According to HSE06 hybrid DFT, F on O's site in amorphous Ga-Zn oxide (Ga:Zn = 1:1) (at an O site originally bonded to Ga at 1.84 Å, Ga at 1.86 Å, Zn at 1.94 Å, Fermi level at the conduction band minimum, against ½F2 and ½O2) (remark: a learned potential made the glass; not checked against measurements; one site in one model) has a formation energy at charge +1 of 0.05 eV and a formation energy at charge -1 of 0.78 eV. At the r²SCAN+rVV10//rev-vdW-DF2 level, Ru(10-15) with adsorbed BH2 (remark: the same calculation in rev-vdW-DF2 missed its lab check) shows a ΔEf [BH3(g)/H2(g) reference] of -2.93 eV. At the optB88-vdW//rev-vdW-DF2 level, Ta((CH3)3CN)(CH3NCH2)(N(CH3)2)2 adsorbed on N-terminated ε-TaN(10-11) (remark: the same calculation in rev-vdW-DF2 missed its lab check) shows a formation energy relative to Ta(s), CH4(g), NH3(g) and H2(g) of 3.11 eV. At the HSE06 (relaxed in HSE06) level, one absorbed water molecule (undissociated or split into a hydroxyl pair) in an amorphous oxide with cation ratio In:Ga:Zn = 2:1:3 (at a site beside a void where it rests at charge 0 as two hydroxyls, with O bonded to Zn at 2.03 Å, Zn at 2.23 Å, In at 2.27 Å, and O bonded to Ga at 1.89 Å, Zn at 1.99 Å, Zn at 2.20 Å, Fermi level at the conduction band minimum, against water vapour) (remark: a learned potential made the glass; not checked against measurements, and a related check on crystals missed; without dispersion; one site in one model; includes a lasting rearrangement of the glass) shows a formation energy at charge 0 of -1.28 eV. According to RPBE//rev-vdW-DF2, Ir(111) with adsorbed CHCF2 (remark: the same calculation in rev-vdW-DF2 missed its lab check) has an E_f [CH4(g)/HF(g)/H2(g) reference] of 3.79 eV. According to RPBE//rev-vdW-DF2, the Mo2N(001) slab (β phase, Mo/N termination) with Mo(NH2)(HF)F3 adsorbed (remark: the same calculation in rev-vdW-DF2 missed its lab check) has a formation energy relative to Mo(s), HF(g), NH3(g) and H2(g) of -3.66 eV. At the r²SCAN+rVV10//rev-vdW-DF2 level, cyclo[CCHCHCHCHCH] adsorbed on Si-terminated C49-TiSi2(021) (axes a < c < b) (remark: the same calculation in rev-vdW-DF2 missed its lab check) shows a ΔEf [CH4(g)/H2(g) reference] of 6.77 eV. At the rev-vdW-DF2 level, atomic Sc adsorbed on Al/Sc-terminated Al3Sc(111) precovered with 10.3 N per nm² (1.16 nm² cell) (remark: this method missed its lab check on clean surfaces; the surface itself rearranges; may include a further rebuilding of the surface) shows an E_form relative to bulk Sc of -1.94 eV and a ΔE_ads relative to the clean surface (positive = weaker adsorption) of -2.37 eV. At the r²SCAN+rVV10//rev-vdW-DF2 level, Mo(110) with adsorbed PF2 (remark: the same calculation in rev-vdW-DF2 missed its lab check) shows an E_f [HF(g)/PH3(g)/H2(g) reference] of -2.93 eV. At the r²SCAN+rVV10//rev-vdW-DF2 level, cyclo[CCH2CH2CHCHCH2CH2CH] on the Al termination of θ-CuAl2(001) (remark: the same calculation in rev-vdW-DF2 missed its lab check) shows a ΔEf [CH4(g)/H2(g) reference] of 8.16 eV. At the optB88-vdW//rev-vdW-DF2 level, Ti(N(CH3)2)2(NH2)Cl2 adsorbed on N/Ti-terminated TiN(100) (remark: the same calculation in rev-vdW-DF2 missed its lab check) shows a ΔEf (vs. Ti(s), CH4(g), NH3(g), HCl(g), H2(g)) of -4.66 eV. According to HSE06 hybrid DFT, oxygen interstitial close to the amorphous Al2O3/amorphous InGa3Zn2O8 interface (6.4 Å into the amorphous InGa3Zn2O8 from interface 2, bonded to 1 O at charge +2, bonded to 1 Ga + 2 In + 1 Zn at charge -2, Fermi level at the VBM of amorphous InGa3Zn2O8, against O2 molecules) (remark: one site in one model; not checked against measurements) has a formation energy of the defect with charge q = +2 of -1.17 eV and a formation energy of the defect with charge q = +1 of -0.23 eV. At the HSE06 hybrid DFT level, hydrogen interstitial close to the amorphous Al2O3/amorphous SiO2 interface (site in a-Al2O3 at 2.5 Å from interface no. 2, bound to 1 O in the +1 state and to 2 Al in the -1 state, Fermi energy at the a-Al2O3 valence band edge, vs. H2 molecules) (remark: one site in one model; not checked against measurements) shows a formation energy of the defect with charge q = 0 of 2.46 eV and a formation energy of the defect with charge q = -1 of 4.55 eV. At the RPBE//rev-vdW-DF2 level, acac adsorbed on Rh(211) (acac: acetylacetonate) (remark: the same calculation in rev-vdW-DF2 missed its lab check) shows an E_f [CH4(g)/H2O(g)/H2(g) reference] of 5.84 eV. According to r²SCAN+rVV10//rev-vdW-DF2, AlH(N(CH3)2) on Al3Ti(110) terminated by aluminum (remark: the same calculation in rev-vdW-DF2 missed its lab check) has a formation energy relative to Al(s), CH4(g), NH3(g) and H2(g) of 0.47 eV. At the HSE06 hybrid DFT level, F on O's site in amorphous Ga-Zn oxide (Ga:Zn = 2:1) (at an O site originally bonded to Ga at 1.80 Å, Ga at 1.84 Å, Zn at 2.13 Å, Fermi level at the conduction band minimum, against ½F2 and ½O2) (remark: a learned potential made the glass; not checked against measurements; one site in one model) shows a formation energy at charge +1 of -0.41 eV.